First-principles data

1. ScAuSn, film with its surfaces parallel to the (10-10) planes, approximately 8 Å thick, indexed in the ordered unit cell, with Cu on the outermost Au sites: PBEsol density of states within about 0.2 eV of the Fermi level 0.630 states/eV per atom